Crystal	Symmetry	Method	High-frequency dielectric constant ε_∞ (r2SCAN)
KZnH3	P2_12_12_1	r²SCAN	2.95
GeSeS	I2_12_12_1	r²SCAN	6.19
MgCd4O5	C2/m	r²SCAN	5.17
CaB2O2(OH)4	C2/c	r²SCAN	2.62
Ca2HfTiO6	R3	r²SCAN	4.04
half-Heusler FeTiTe	-	r²SCAN	19.22
Sn4B2O11	P2/c	r²SCAN	3.65
MgBeSi2C3	P63/mmc	r²SCAN	7.20
Zn2BPN4	I-4	r²SCAN	5.14
LuBi3O6	R-3	r²SCAN	5.21
alpha-Cs2MoO4	Pnma	r²SCAN	2.72
CaMg2Se3	P-3m1	r²SCAN	5.59
As6S5	P1	r²SCAN	6.21
K27Li5Si32	P1	r²SCAN	5.31
CaMgAlPN4	P3_1	r²SCAN	4.35
KTaSe2	P6_3/mmc	r²SCAN	11.02
lanthanum(III) molybdate (La2Mo3O12)	C2/c	r²SCAN	3.83
Sr4Cu(AsO4)3	I-42d	r²SCAN	3.04
Ba4O(O2)3	I4/mmm	r²SCAN	3.51
HgCd2F6	P-3m1	r²SCAN	2.88
MgCdZn2Be4Te8	P-4	r²SCAN	7.01
TaO(AsO4)	P4_12_12	r²SCAN	3.39
Li2CaO2	Pnma	r²SCAN	3.31
ScAlO3 perovskite	Pnma	r²SCAN	4.10